DFT results

AlLaN2 (Pna21, orthorhombic) by r2SCAN, of the electrons alone, at long wavelengths → optical anisotropy Δn 0.138, index of refraction 2.515
SiO2 (I-42d, tetragonal) by r2SCAN, of the electrons alone, at long wavelengths → optical anisotropy Δn 0.003, index of refraction 1.466 [expt.: SiO2 (quartz (amethyst), P3121): size of the birefringence 0.009 (single crystal); SiO2 (quartz): refractive index 1.544 (at 589 nm, uniaxial crystal)]
NaAu (Fm-3m) by HSE06, of the electrons alone, at long wavelengths → optical anisotropy Δn 0.000, index of refraction 2.778
TiO2 (Pbcn, orthorhombic) by HSE06, of the electrons alone, at long wavelengths → optical anisotropy Δn 0.116, index of refraction 2.446 [expt.: TiO2 (phase not stated): refractive index 2.9 (at 488 nm, 298 K); TiO2 (rutile, P42/mnm): size of the birefringence 0.279 (single crystal, at 650 nm)]
rock-salt CdS by HSE06, of the electrons alone, at long wavelengths → optical anisotropy Δn 0.000, index of refraction 2.719 [expt.: CdS (P63mc): size of the birefringence 0.017 (single crystal, at 1400 nm); CdS (greenockite, P63mc): refractive index 2.506 (at 589 nm)]
HfRb2O3 (Cmcm, orthorhombic) by r2SCAN0, of the electrons alone, at long wavelengths → optical anisotropy Δn 0.064, index of refraction 1.673
HfP2O7 (P21, monoclinic) by r2SCAN, of the electrons alone, at long wavelengths → optical anisotropy Δn 0.051, index of refraction 1.622
CdBaGeS4 (Fdd2, orthorhombic) by r2SCAN, of the electrons alone, at long wavelengths → optical anisotropy Δn 0.199, index of refraction 2.197